Computed values

alpha-Co$_2$SiO$_4$ was studied in PBE+U (remark: in its own antiferromagnetic order), where its net spin moment equals 0.00 μ_B/atom.